Calculated properties

Sr2Ca5Mg (space group No. 139)
functional: r²SCAN
plasma energy ħω_p: 2.55 eV
root-mean-square Fermi velocity: 2.83 ×10⁵ m/s
ρλ: 24.0 ×10⁻¹⁶ Ω m²
minimum plasma energy ħω_p: 2.00 eV
maximum Drude plasma frequency: 2.78 eV
ρλ along the most favorable axis: 20.4 ×10⁻¹⁶ Ω m²

CuAg14Zn (space group Amm2)
functional: r²SCAN
plasma energy ħω_p: 7.29 eV
root-mean-square Fermi velocity: 11.6 ×10⁵ m/s
ρλ: 11.4 ×10⁻¹⁶ Ω m²
minimum plasma energy ħω_p: 6.70 eV
maximum Drude plasma frequency: 7.71 eV
ρλ along the most favorable axis: 10.2 ×10⁻¹⁶ Ω m²